DFT results

r2SCAN+rVV10 predicts that As4 Bi1 Hg4 K8 Sb3 Sr4 (Pm, No. 6) has a mean atomic volume of 30.8 Å3/atom.
an independent-particle absorption spectrum (r2SCAN, shifted to G0W0's gap) predicts that Hf8O15 (Imm2) has a calculated absorption onset relative to the band gap of 0.04 eV, a Δn(230 nm) of 1.285 and a n(230 nm) of 3.07.
Eliashberg theory (on r2SCAN's linear response, with PBEsol's spin-orbit correction) gives ordered ScTe0.8Se0.2 (I4/mmm, No. 139) (spin-orbit: if heavy) a clean-limit coherence length (r2SCAN, with any SOC correction) of 154 nm, a r2SCAN pairing gap variation over the Fermi surface, with spin-orbit correction if any of 105 % and a λ × mean-squared phonon energy from r2SCAN (SOC correction included, if any) of 127 meV².
HSE06 predicts that Al2 As3 In1 Mg1 Se1 (Pmm2, No. 25) has a magnetic moment per atom of 0.00 μB/atom.
isotropic Eliashberg theory in r2SCAN predicts that Tm4S3 (R-3m) has a superconducting critical temperature Tc (isotropic Migdal–Eliashberg, r2SCAN) of 0.2 K.
r2SCAN+rVV10 gives Rb5Li8Mg6H8F17 (Cmmm) a mean atomic volume of 11.2 Å3/atom.
r²SCAN predicts that Au3 Ga2 Lu1 O6 (P63/mcm, No. 193) has a rigidity modulus of 48 GPa and a Young's modulus E of 131 GPa.
r2SCAN+rVV10 predicts that Na1 O6 Sb1 Te1 (P321, No. 150) has a mean atomic volume of 12.0 Å3/atom.
HSE06 predicts that Tb1 Te2 Tl1 (R-3m, No. 166) (remark: 4f levels left out) has a calculated direct band gap of 1.90 eV and a calculated band gap with SOC of 0.84 eV.
r²SCAN predicts that vanadyl arsenate (C2, No. 5) (temperature: 300) has a largest principal value of the r2SCAN BTE lattice thermal conductivity tensor at 300 K of 6.92 W m⁻¹ K⁻¹, an isotropic average of the lattice thermal conductivity tensor at 300 K without isotopic disorder (phonon Boltzmann equation, r2SCAN meta-GGA) of 5.22 W m⁻¹ K⁻¹, a 4-phonon to total scattering rate ratio for heat-carrying modes (phonon BTE, r2SCAN, 300 K) of 10.0 %, a cutoff MFP giving half of the total lattice thermal conductivity at 300 K by the BTE with the r2SCAN meta-GGA of 31.4 nm, a lattice thermal conductivity along the a axis at 300 K from the Boltzmann transport equation with r2SCAN of 6.72 W m⁻¹ K⁻¹ and a κL along b at 300 K (r2SCAN, phonon BTE) of 2.07 W m⁻¹ K⁻¹.
PBEsol predicts that Ge2 Ni3 (P-6m2, No. 187) has a mean atomic volume of 12.7 Å3/atom.
r2SCAN's bands fitted to HSE06's (with spin-orbit coupling) predicts that As3 P1 Sn3 (I213, No. 199) (temperature: 900, bands: hse06, carriers: holes, doping: 19) has an Eg of the adopted band structure in HSE06 with spin-orbit interaction of 1.16 eV.